According to DFT (r2SCAN), a (001)-oriented film of ScZnIn2 intermetallic (about 7 Å thick ({0001} on the underlying hexagonal axes)) has a calculated energy gap of 0.00 eV.
According to LAK, the (001) surface of NaGaAs (sodium gallium arsenide) (space group C2/m, no. 12) (7.1 Å film) has a calculated energy gap of 0.95 eV.
According to hybrid DFT (HSE06), CuO (copper oxide) (space group I4/m, no. 87) has a calculated energy gap of 0.00 eV.
At the DFT (PBEsol) level, a (100)-oriented film of CeCoGeH (about 10 Å thick, with Sm for the outermost Ce) shows a calculated energy gap of 0.00 eV.
According to HISS, HfVGa intermetallic (space group P4/nmm, no. 129) has a calculated energy gap of 0.00 eV.
According to DFT (r2SCAN), the (010) surface of Sr2Ni2As2N (space group C2/m) (4.0 Å film) has a calculated energy gap of 0.00 eV.
At the hybrid DFT (HSE06) level, the (001) surface of KHSe3 (space group P-1) (6.3 Å film) shows a calculated energy gap of 2.32 eV.
According to HISS, the (11-20) surface of LiCrSe2 (space group P-3m1) (10.9 Å film) has a calculated energy gap of 1.22 eV.